Simulation summary

Compound & Symmetry & System & Functional & Remark & Result \\
\hline
polar orthorhombic hafnia & Pca21 & (Mg_Hf + Mg_Hf) complex, charge -1, spin 1/2, about C1 symmetry, nucleus: O with 1 O at 1.33 Å, 1 Mg at 2.06 Å and 1 Hf at 2.30 Å, with the most spin & PBEsol on HSE06 geometries & this charge is never the stable one; the electron may be partly the host's own; the sign means little, as η is near 1 & e²qQ/h for ¹⁷O 11.9 MHz \\
α-aluminum oxide & R-3c & (C_Al + Zn_Al) complex, charge +3, spin 3/2, about C3 symmetry, nucleus: O with 4 Al at 1.83 to 2.04 Å, 2.72 Å from the atom with the most spin, mean of 3 alike & r2SCAN on HSE06 geometries & a state with opposed spins is lower; the ground state is unsure & e²qQ/h for ¹⁷O 1.45 MHz; net unpaired spin inside the atomic Voronoi polyhedron 0.038 electrons \\